Compound	Symmetry	Theory	Electron effective mass [electron masses]
RbTlCo2Br8	P-1, #2	r2SCAN+U+rVV10	18.00